1. Gd4O4(BO3)Cl in P2_1/c, No. 14: HSE06 calculated band gap E_g 6.1 eV
2. ScNi in Pm-3m: r2SCAN calculated band gap E_g 0.0 eV
3. NaH3Se2O6 in P2_1/c, No. 14: GW (G₀W₀@r2SCAN) calculated band gap E_g 7.3 eV; vs lab value: optical gap = 4.95 eV (α, single crystal, 293 K, optical absorption edge)
4. AgPdF6 in Cc, No. 9: r2SCAN calculated band gap E_g 0.7 eV
5. Cs3Pb2SnCl9 in P-3m1, No. 164: HSE06 calculated band gap E_g 2.1 eV
6. ZnIn2F4 in I4/mmm, No. 139: HSE06 calculated band gap E_g 3.4 eV
7. Ca3UO6 in R-3: HSE06 calculated band gap E_g 4.2 eV
8. Nd(HF)(BF4)2F in P2_1/m, No. 11: HSE06 (remark: 4f levels left out) calculated band gap E_g 10.1 eV
9. Cs3SrPu2O9 in Cm, No. 8: HSE06 calculated band gap E_g 2.4 eV
10. SrPtCu2 in Pmmn, No. 59: r2SCAN calculated band gap E_g 0.0 eV
11. AgV4S8 in F-43m: r2SCAN calculated band gap E_g 0.0 eV
12. ScPd4Sb in C2/m, No. 12: r2SCAN calculated band gap E_g 0.0 eV